Calculated properties

Q: What does PBE0 give for Ti2Si2N4SO [Cm]?
A: The theoretical energy gap is 3.8 eV.

Q: What does r²SCAN+D3(BJ) give for a neutral La vacancy in LaSbTe [P4/nmm] (calculated in a cell of 24 atoms) (remark: doubtful)?
A: The density of states within about 0.4 eV of the Fermi energy is 0.476 states/eV per atom.

Task: estimate the r²SCAN+rVV10 result for Al substituting for Sn in SnSi3 [P3m1] (1 in 9) (remark: doubtful: it includes the strain energy of another functional's geometry).
Answer: substitutional energy -0.2 eV

Q: What does r²SCAN give for NiAs-type titanium arsenide (with -0.8% equibiaxial strain applied parallel to (0001))?
A: The density of states within about 0.4 eV of the Fermi energy is 0.725 states/eV per atom.

Q: What does r²SCAN give for HfZrSe2Te2 [P2/m]?
A: The density of states within about 0.2 eV of the Fermi energy is 0.081 states/eV per atom.

Task: estimate the PBEsol result for the (110) surface plane of B1 zirconium nitride (film thickness 9.8 Å) (remark: doubtful: it includes the strain energy of another functional's geometry).
Answer: surface energy σ 2.9 J/m2

Q: What does PBE give for Zn6GaAl3O12 [Cm]?
A: The mean separation ⟨d⟩ between zinc and its 4 closest neighbors is 1.976 angstrom.

Task: estimate the PBEsol result for AuCuSn8 [C222] (remark: doubtful).
Answer: density of states within about 0.2 eV of the Fermi energy 0.458 states/eV per atom